DFT results

Calculations on monoclinic Mn8ScZr3 (Cm) with r²SCAN yield a magnetic moment per atom of 0.4 μB/atom. Calculations on tetragonal Ca2In9Sn (P4/mmm) with r²SCAN yield an occupation n_5p per Sn atom of 2.2 and an EF-referenced center of mass of the occupied Sn 5p partial DOS of -3.40 eV.